transition-state theory on rev-vdW-DF2//r²SCAN+rVV10 predicts that the etch step (*Ge)2(*GeCl)SiCl → the surface without it + SiCl2(g) (SiCl2 leaving, with its neighbour's Cl; Ge in place of three of the site's Si neighbours) on (2×1)-reconstructed Si(100) carrying one Cl on every dimer atom (periodic surface cell, 1.18 nm² in area) (remark: r2SCAN+rVV10 missed its lab check on barriers; for the first to leave a perfect terrace; the products lie above the transition state) has a log10 of the rate constant of crossing the barrier in s⁻¹ (25 °C) of -37.2, a log10 of the rate constant of crossing the barrier in s⁻¹ (250 °C) of -14.9 and a log10 of the rate constant of crossing the barrier in s⁻¹ (600 °C) of -3.0.

transition-state theory on rev-vdW-DF2//r²SCAN+rVV10 predicts that the reaction O-MoOCl3* + H2O → O-MoCl3(OH)2* (addition across a double bond; following O-H* + MoOCl4 → O-MoOCl3* + HCl; the grafted Mo is bonded to one O of the surface) on α-cristobalite SiO2(101) with 4.9 single silanols per nm² (1.63 nm² cell) (remark: not checked against measurements; a higher saddle may lie on the way) has a log10 of the rate constant of crossing the barrier in s⁻¹ (from the adsorbed state, 300 °C) of 0.2 and a log10 of the rate constant of crossing the barrier in s⁻¹ (from the adsorbed state, 400 °C) of 2.0.